crystal & space group & system & method & result \\
\hline
(010)-oriented Y$_{2}$Ni$_{2}$Ag surface & Cmmm, orthorhombic & - & the study of adsorption in HSE06 (starting from r2SCAN's structures) & adsorption energy E$_{ads}$ of OH calculated with the HSE06 hybrid functional -1.73 eV; HSE06-calculated chlorine adsorption energy ΔE_Cl -2.51 eV; HSE06 adsorption energy of Cl relative to that of OH -0.774 eV \\
(001)-oriented Pd$_{7}$Se$_{4}$ surface & P2$_{1}$2$_{1}$2, orthorhombic & - & the study of adsorption in HSE06 (starting from r2SCAN's structures) & adsorption energy E$_{ads}$ of OH calculated with the HSE06 hybrid functional 1.20 eV \\
(210)-oriented ThNi$_{2}$Zn$_{9}$ surface & I4$_{1}$/amd, tetragonal & - & the study of adsorption in HSE06 (starting from r2SCAN's structures) & adsorption energy E$_{ads}$ of OH calculated with the HSE06 hybrid functional -1.67 eV; HSE06-calculated chlorine adsorption energy ΔE_Cl -2.33 eV; HSE06 adsorption energy of Cl relative to that of OH -0.655 eV \\
(001)-oriented Ba$_{4}$Mo$_{3}$O$_{10}$ surface & I4/mmm, tetragonal & - & the study of adsorption in HSE06 (starting from r2SCAN's structures) & adsorption energy E$_{ads}$ of OH calculated with the HSE06 hybrid functional -0.46 eV \\
Nd3FeO6 & Cmc21 & (110) surface & the study of adsorption in HSE06 (starting from r2SCAN's structures) & adsorption energy E$_{ads}$ of OH calculated with the HSE06 hybrid functional 0.50 eV \\
(001)-oriented NaCr$_{3}$O$_{8}$ surface & C2/m, monoclinic & - & the study of adsorption in HSE06 (starting from r2SCAN's structures) & adsorption energy E$_{ads}$ of OH calculated with the HSE06 hybrid functional 2.64 eV \\
(11-3)-oriented CaPt$_{2}$Al$_{3}$ surface & C2/m, monoclinic & - & the study of adsorption in HSE06 (starting from r2SCAN's structures) & adsorption energy E$_{ads}$ of OH calculated with the HSE06 hybrid functional -1.77 eV; HSE06-calculated chlorine adsorption energy ΔE_Cl -1.85 eV; HSE06 adsorption energy of Cl relative to that of OH -0.087 eV \\
KNaGdTaO5 & P4/nmm & (111) surface, slab: large & the study of adsorption in HSE06 (starting from r2SCAN's structures) & adsorption energy E$_{ads}$ of OH calculated with the HSE06 hybrid functional 1.02 eV \\
lanthanum iron garnet (La$_{3}$Fe$_{5}$O$_{12}$) & - & (110) face & the study of adsorption in HSE06 (starting from r2SCAN's structures) & adsorption energy E$_{ads}$ of OH calculated with the HSE06 hybrid functional -0.39 eV \\
Lu2O2(O2) & C2/m & (11-1) surface, slab: large & the study of adsorption in HSE06 (starting from r2SCAN's structures) & adsorption energy E$_{ads}$ of OH calculated with the HSE06 hybrid functional 1.70 eV \\
Sn3WO6 & R-3 & (11-20) surface, slab: large & the study of adsorption in HSE06 (starting from r2SCAN's structures) & adsorption energy E$_{ads}$ of OH calculated with the HSE06 hybrid functional 0.41 eV \\
(001)-oriented Hf$_{3}$Ni$_{5}$ surface & Cmcm, orthorhombic & - & the study of adsorption in HSE06 (starting from r2SCAN's structures) & adsorption energy E$_{ads}$ of OH calculated with the HSE06 hybrid functional -1.84 eV; HSE06-calculated chlorine adsorption energy ΔE_Cl -2.26 eV; HSE06 adsorption energy of Cl relative to that of OH -0.418 eV \\